Simulation summary

Crystal, Symmetry, Functional, Compression modulus [GPa]
RhSrZn, P6̄m2, HSE06, 59
BrCuI₅Na₂Y, P1, PET-OMat-S (machine-learned potential), 11
Sr2AuZn, Amm2, PET-MAD-S 1.6 (machine-learned potential), 34
LaFeCo2, R-3m, SevenNet-0 (machine-learned potential), 73